Simulation summary

Mg at the Cu/TaN coincidence phase boundary, (111) plane of Cu against the N-terminated (0001) plane of WC-type TaN, most energetically favourable site, 1 impurity atom per 0.66 nm², cell matching 4:3, misorientation 30°, strain on TaN -0.6%/-0.6%
functional: r2SCAN
remark: an idealized interface, with no sites tried inside the TaN
nearest N neighbour distance from the Mg solute: 2.05 angstrom
nearest Cu neighbour distance from the Mg solute: 2.53 angstrom
Bader charge on the Mg solute atom: 1.66 e
Voronoi volume of the Mg solute: 11.2 Å³